Simulation summary

NbRh<sub>4</sub>Zn<sub>3</sub> (space group P4/mmm); r²SCAN; mean imaginary part of the interband dielectric function from 800 to 2500 nm 28
SrHf<sub>3</sub>As<sub>4</sub> (space group P6<sub>3</sub>/mmc); r²SCAN; ε<sub>1</sub> at 633 nm 8.5; imaginary relative permittivity (2nk) at 633 nm 9.3
Hf<sub>5</sub>ZnSb<sub>3</sub> (space group P6<sub>3</sub>/mcm); r²SCAN; unscreened plasma frequency 2.75 eV; RMS Fermi velocity 3.76 ×10⁵ m/s; resistivity–mean free path product (ρλ) 26.5 ×10⁻¹⁶ Ω m²; minimum plasma frequency 2.63 eV; largest principal plasma frequency 2.96 eV; ρλ along the most favorable axis 24.4 ×10⁻¹⁶ Ω m²
TlCr(SeO<sub>4</sub>)<sub>2</sub> (space group P-3); r²SCAN; mean local plus induced spin moment per Cr atom 3 μ_B
Li<sub>2</sub>YbGeO<sub>2</sub>S<sub>2</sub> (space group C2); r2SCAN shifted to the HSE06 gap; refractive index extrapolated to infinite wavelength 2.12; electronic contribution to the dielectric constant 4.49; refractive index at a wavelength of 589 nm 2.28; long-wavelength Δn 0.072; birefringence at a wavelength of 589 nm 0.083; direct absorption edge (α = 1 μm⁻¹) 2.53 eV
Ni<sub>8</sub>Ir (space group I4/mmm); r²SCAN; mean Bader basin volume V<sub>Bader</sub> of Ni 10.5 Å^3; mean Bader basin volume V<sub>Bader</sub> of Ir 15.7 Å^3
BaLaPt<sub>2</sub>Zn<sub>2</sub> (space group P-3m1); r²SCAN; heat of formation -0.85 eV atom⁻¹
IrTe<sub>6</sub>Cl<sub>3</sub> (space group R-3c); r2SCAN+rVV10; number of 5d electrons per iridium atom in filled states 8.0; DOS-weighted average of E − E<sub>VBM</sub> over occupied Ir 5d states -2.59 eV; number of 5s electrons per tellurium atom in filled states 1.9; DOS-weighted average of E − E<sub>VBM</sub> over occupied Te 5s states -11.09 eV; number of 5p electrons per tellurium atom in filled states 3.8; DOS-weighted average of E − E<sub>VBM</sub> over occupied Te 5p states -3.12 eV